rev-vdW-DF2//r2SCAN+rVV10 gives the removal of one surface atom as C(g) on diamond(100)-(2×1), with one H on each dimer atom, after adsorbing 7.9 O per nm² (1.01 nm² cell) (remark: not checked against measurements; an upper bound) an E_rem, lowest value among the sites found, any ligands sourced from the surface of 10.14 eV.

rev-vdW-DF2//r2SCAN+rVV10 predicts that the etch step (*O)SiF3 + HF(g) + NH3(g) → *OH + NH3(g) + SiF4(g) (HF breaking the last Si-O back bond, with NH3 as the proton's relay; once the site has reacted with 1 HF) on amorphous SiO2 with 4.1 OH per nm² (at a site where one Si atom starts bonded to F at 1.56, F at 1.57, F at 1.57, O at 1.59 Å, 1.45 nm² cell) (remark: not checked against measurements; one patch of a glass that a learned potential made; one site of one small amorphous model; the surface is metastable, as it has a lower form) has a ΔE_r from isolated reactants to desorbed products of -0.05 eV and an energy of reaction at the most favorable site found, from isolated reactants to desorbed products of -0.23 eV.

harmonic transition-state theory on rev-vdW-DF2 gives the reaction Hf(MeCp)2* + H* → Hf(MeCp)* + MeCpH* on Si-terminated HfSi(210) (axes b < c < a) (MeCpH: 1-methylcyclopentadiene) (remark: this method missed its lab check on barriers; a lower minimum lies just before the saddle; only an estimate, as no saddle converged) a log10 of the forward rate constant in s⁻¹ at 200 °C, per site at unit coverages of 6.6, a log10 of the forward rate constant in s⁻¹ at 300 °C, per site at unit coverages of 7.7 and a log10 of the forward rate constant in s⁻¹ at 400 °C, per site at unit coverages of 8.5.

r2SCAN on r2SCAN+rVV10 geometries predicts that a surface In atom (bonded to 3 P, and to O of the adsorbate; 0.2 Å below the adsorbate-free surface's top heavy atom) beside the adsorbed product of the step H2O → OH* + H* (H2O dissociates at a bond to H) on bare (110) face of InP (surface coverage 0.68 nm⁻²) (remark: the product may have lower forms) has a Bader charge on In in the ground state of 1.19 e and a q_Bader(In) with the core hole (hole charge included) of 1.41 e.

ωB97M-V//ωB97X-D3(BJ) predicts that the gas-phase oxidative addition Rh(C2H4)2(acac) + H2S → RhH(C2H4)2(acac)(SH) (acac: acetylacetonate) (remark: this method missed its lab check on transition metals' reaction enthalpies) has a molar reaction enthalpy Δ_rH at T = 298 K of 11.6 kJ/mol, a ΔG_r at 1 bar and 100 °C of 66.4 kJ/mol, a ΔG_r at 1 bar and 200 °C of 81.0 kJ/mol, a ΔG_r at 1 bar and 300 °C of 95.4 kJ/mol and a ΔG_r at 1 bar and 400 °C of 109.6 kJ/mol.

PBE0-D3(BJ) on r2SCAN+rVV10 geometries gives the reaction Si-O + H2 → Si-H + H-O of one molecule with one Si-O bond in Si44O66 model of amorphous SiOₓ with x = 1.5 (mean from a sample of 3 typical bonds) (remark: barely checked against measurements; the glass is a bond-switching model; probably about 0.2 eV too low, to judge by coupled cluster on molecules; at some sites the attacked bond doesn't fully break; at some sites a higher saddle may lie on the way) a transition-state energy relative to the gas-phase molecule and pristine glass of 2.59 eV and a ΔE‡ relative to the molecule's lowest minimum beside the bond of 2.58 eV.

HSE06 on r2SCAN+rVV10 geometries predicts that monoclinic (P21/c) HfO2 with Sc on 6.25% of the cation sites and Mo on 3.12% of the cation sites (stress-free, one quasi-random Hf29Sc2MoO64 cell) (remark: not checked against measurements) has an energy difference from the polar Pca2_1 phase, E − E(Pca2_1) of -66.8 meV per formula unit.

rev-vdW-DF2 on r2SCAN+rVV10 geometries predicts that the reaction Si-O + HF → Si-F + H-O of one molecule with one Si-O bond in a-Y2Si2O7 (scission of a representative 1.64 Å bond, with 4 O around the attacked silicon and 2 Si subtending 134° at the leaving oxygen) (remark: not checked against measurements; a learned potential made the glass; other bonds change too; the search is unsure in glasses with a metal) has an insertion energy of the intact molecule from the gas phase to a site beside the bond in the empty glass of 0.98 eV.

RPBE//rev-vdW-DF2 predicts that the elementary step AlCl3* → AlCl2* + Cl* on RhAl(110) (Al/Rh termination) precovered with 5.9 Cl nm⁻² (1.01 nm² surface supercell) (remark: an adsorbed state may be short-lived; the saddle has no imaginary mode on a rigid slab; the layer rearranges into a higher form than its reference, and a lower one may exist; the reactant is unbound in this method, so this means little) has an intrinsic activation energy of the surface step, from the adsorbed reactant of 0.50 eV.

rev-vdW-DF2 gives SiHI2 adsorbed on (100)-oriented, Co/Si-terminated CoSi after prior adsorption of 3.4 CH2CHCH2 per nm² (1.17 nm² surface supercell) (remark: this method missed its lab check on clean surfaces; the layer rearranges into a higher form than its reference, and a lower one may exist) an energy of formation from HI(g), SiH4(g) and H2(g) of -2.77 eV and a weakening of adsorption relative to the clean surface (positive if weaker) of 1.08 eV.

PBEsol on r2SCAN geometries gives Mg impurity in hafnium (No. 194) (remark: the same calculation in r2SCAN missed its lab check on differences between solutes) an activation energy for vacancy-mediated diffusion at equilibrium, referenced to the most stable site of 3.22 eV.

r2SCAN meta-GGA predicts that an O atom (bonded to 4 In; 3.42 Å from the defect) at interstitial H (charge -1; as a hydroxyl; nearest metals In at 2.6 Å, In at 3.0 Å, In at 3.0 Å, In at 3.3 Å and In at 3.3 Å) in amorphous In-Zn-O with In:Zn = 5:1 (remark: not checked against measurements; a learned potential made the glass; the structure isn't a minimum in HSE06; it may ionize in a larger cell; metals trap two of the electrons, and in HSE06 such forms are almost never as stable as charge +1; includes a lasting rearrangement of the glass; without the cell's charged background, about 0.2 eV higher per unit of positive charge; with the core hole its sign may differ) has an initial-state ΔBE(O 1s) vs. the O mean in the defect-free film of 0.01 eV and an initial-state chemical shift of the O 1s XPS binding energy from the same atom's defect-free value of 0.01 eV.

r2SCAN+rVV10 predicts that the band of the rock of CH2 bonded to two C (the higher in wavenumber of 2 such; one mode per cell) at the reacting site after the step Ru(chd)(CO)3 → Ru(chd)(CO)2* + CO (chd = 1,3-cyclohexadiene) on (0001) face of beta-Si3N4 carrying 6.0 NH2 sites and 6.0 NH sites per nm² (1.5 nm² supercell) (remark: such values missed their lab check in r2SCAN+rVV10; the product may have lower forms) has a ν̃_harm of 1044 cm-1.

r2SCAN ΔSCF on r2SCAN+rVV10 geometries predicts that an O atom (in C6MoO5; bonded to C; one of 5 alike) of reacted Mo(CO)6 (split into C6MoO5 (on Al) and O (on Al)) on bare (111)-oriented aluminum surface (surface coverage 0.91 nm⁻²) (remark: not checked against measurements; other products may be lower) has a core-level shift (CLS) of O 1s, after addition of the surface's pre-adsorption work function, with respect to O bound to C in the free hexacarbonylmolybdenum(0) molecule of -2.93 eV, an initial-state part of the O 1s shift (relative to O bonded to C in gaseous hexacarbonylmolybdenum, after adding the adsorbate-free surface's work function) of -0.99 eV and a final-state (screening) part of the O 1s shift (relative to O bonded to C in gaseous hexacarbonylmolybdenum, after adding the adsorbate-free surface's work function) of -1.94 eV.

ωB97M-V/SMD//B3LYP-D4 predicts that the third intermediate in the aqueous cleavage of the Si-Si bond of SiF2-Si on an edge of a ten-atom cage cut from silicon and capped with H, as on a (100) face (a cluster model of silicon) by water (helped by NH3) (3 further explicit waters, etchant at 1 mol/L, associative path; at this point: with the bond broken and a new group on the center) has a net atomic charge of the silicon centre from intrinsic atomic orbitals of 1.65 e, an IAO charge on the leaving Si of -0.38 e and a Wiberg bond order (WBO) of the new silicon–oxygen bond of 0.77.

HSE06 hybrid DFT gives a defect pair of Sc on the Hf site and Ta on the Hf site in ferroelectric orthorhombic hafnium oxide (charge +1, spin 1/2, about C1 symmetry, nucleus: Hf with 7 O at 2.03 to 2.26 Å, 2.24 Å from the atom with the most spin) (remark: the electron may be partly the host's own; the isotropic part lacks core polarization) a ¹⁷⁷Hf Fermi contact hyperfine interaction of -14.9 MHz and a ¹⁷⁷Hf anisotropic hyperfine parameter b (A∥ = a + 2b) of 0.30 MHz.